Calculated properties

AgTe2 (silver telluride) (Pa-3, cubic) | r2SCAN+rVV10 | minimum site-exchange energy of two unlike atoms: 1.00 eV